First-principles data

At the rev-vdW-DF2 level, the dissociation step *Mo(CO)₆ → *Mo(CO)₅ + *CO on O/Mo(110) with 4.6 O atoms per nm² already on the surface (surface cell area 1.75 nm²) shows a Mo-C distance in the transition state (breaking bond) of 2.79 Å, a magnitude of the transition state's imaginary frequency (rigid slab) of 44 cm-1, a net Bader charge on the adsorbate in the transition state of -2.80 e and a zero-point correction to the forward barrier of -0.01 eV.